According to PBEsol, the band of the symmetric N-H stretch of NH2 bonded to Si (4 modes per cell) on Si(100)-(2×1), with one NH2 and one H on each dimer, and every NH2 on the same side of the row (1.2 nm² cell) (remark: not checked against measurements) has an absolute IR intensity A per cell (E-field perpendicular to the surface) of 16 km/mol. According to rev-vdW-DF2, the band of the Mo-O stretch of O bonded to Mo and Si (mixed with the Si-O stretch of O bonded to Mo and Si; one mode per cell) at the reacting site after the step O-MoCl4* + H2O → O-MoCl3(OH)* + HCl (earlier: MoCl5 binds at O-H and loses Cl as HCl) on α-cristobalite SiO2(101) with 4.9 single silanols per nm² (1.6 nm² cell) (remark: not checked against measurements; the product may have lower forms) has an absolute IR intensity A per cell (E-field perpendicular to the surface) of 360 km/mol.